{"formula": "NpPtPH", "sg": "P3m1", "xc": "DFT (r2SCAN)", "DOS at the Fermi level (SOC included) [per eV per atom]": 0.36}
{"formula": "triclinic HgZnF₆", "sg": "P1̄", "xc": "DFT (r2SCAN)", "DOS at the Fermi level (SOC included) [per eV per atom]": 0.17}
{"formula": "orthorhombic WFeIr₂", "sg": "Pmmm", "xc": "DFT (r2SCAN)", "DOS at the Fermi level (SOC included) [per eV per atom]": 0.61, "cohesive energy including spin-orbit coupling [eV per atom]": 6.47}
{"formula": "rhombohedral BiMgFe₂O₆", "sg": "R3", "xc": "r²SCAN+U", "DOS at the Fermi level (SOC included) [per eV per atom]": 0.07}